Within r²SCAN molecular dynamics, one impact of a neutral 50 eV Ar atom on hydroxylated m-HfO2(-111) (terminal OH 2.3 nm⁻², bridging OH 2.3 nm⁻²) (incident along the normal, aimed at a point 0.1 Å from the highest Hf atom, on a line that passes 1.78 Å from O 0.7 Å below the top and 0.10 Å from Hf 1.7 Å below the top, slab at 0 K) (remark: the pseudopotentials make the closest collision's repulsion too high; the total energy wasn't well conserved; one trajectory, not a mean) is found to have a greatest recoil energy of any of the slab's O atoms of 5.21 eV, a greatest recoil energy of any of the slab's Hf atoms of 24.97 eV and a greatest recoil energy of any of the slab's H atoms of 0.41 eV.